Computed values

formula	symmetry	method	result
tetragonal AuPd2Y5	I4/mcm, No. 140	DFT-r2SCAN	plasma frequency 2.00 eV; rms Fermi velocity 2.14 ×10⁵ m/s; resistivity times mean free path 28.8 ×10⁻¹⁶ Ω m²; lowest plasma frequency 1.96 eV; highest plasma frequency 2.09 eV; resistivity times mean free path along best axis 27.3 ×10⁻¹⁶ Ω m²
rhombohedral cadmium metatitanate	-	r2SCAN shifted to the HSE06 gap	refractive index at long wavelengths 2.18; electronic permittivity 4.74; refractive index at 589 nm 2.24; birefringence at long wavelengths 0.101; birefringence at 589 nm 0.108; Abbe number 25
MgGaSn	I4mm	DFT-r2SCAN	width of hyperbolic range 0.00 eV; mean interband ε2 from 800 to 2500 nm 45
tetragonal AlMnRhTi	I-4m2, No. 119	DFT-r2SCAN	electrons per atom (filled shells, Ti 3d) 2.9; band centre from the valence band top (filled shells, Ti 3d) -2.25 eV; electrons per atom (filled shells, Mn 3d) 5.7; band centre from the valence band top (filled shells, Mn 3d) -2.93 eV; electrons per atom (filled shells, Rh 4d) 8.3; band centre from the valence band top (filled shells, Rh 4d) -3.34 eV
orthorhombic CaCu2O3	Cmmm, No. 65	r2SCAN+U	energy above hull 39 meV/atom; density 5.01 g/cm³
orthorhombic AsK2P2	Fmmm, No. 69	r2SCAN+rVV10	mean electron mass 0.98 electron masses
orthorhombic AsPd8Zn2	Immm, No. 71	DFT-r2SCAN	electrons per atom (filled shells, As 4p) 3.3; band centre from the Fermi level (filled shells, As 4p) -4.95 eV
cubic K10Si12Sr	I-43m, No. 217	r2SCAN shifted to the HSE06 gap	direct absorption at 589 nm 15 per μm; efficiency of an ideal solar cell 0.5 μm thick by direct absorption 25.4 %